Calculated properties

Compound & System & Method & Average distance between the defect Cl atom and 3 neighboring W atoms [Å] & net integrated spin magnetization [μB] \\
\hline
2H-tungsten diselenide & chlorine-for-selenium substitution, 2H polytype, at the measured lattice, charge +1, C3v symmetry & r2SCAN meta-GGA & 2.466 & 0 \\